Calculated properties

When the gas-phase ion-pair formation e⁻ + Ag(MeCp) → Ag⁺ + MeCp⁻ + e⁻ is calculated with PBE0-D3(BJ)//ωB97X-D3(BJ) (remark: not checked against measurements), the thermochemical threshold at 0 K is 7.42 eV.

We ran B2GP-PLYP-D3(BJ)//ωB97X-D3(BJ) on the dissociative (e,2e) ionization of gas-phase AlO(OH) to OH⁺ and neutral AlO (remark: not checked against measurements) and found that its thermochemical threshold at 0 K is 17.89 eV.

When the polar dissociation of an isolated CF₃CHF molecule by electron impact to isomerized CF₃CH⁺ and F⁻ (parent molecule: 1,2,2,2-tetrafluoroethyl radical) is calculated with B2GP-PLYP-D3(BJ)//ωB97X-D3(BJ) (remark: not checked against measurements), the thermochemical threshold at 0 K is 9.41 eV.

We ran r2SCAN-D4//ωB97X-D3(BJ) on the gas-phase dissociative ionization e⁻ + TiCl3(OSiMe3) → TiCl3 + OSiMe3⁺ (rearranged) + 2 e⁻ (remark: not checked against measurements) and found that its thermochemical threshold at 0 K is 11.07 eV.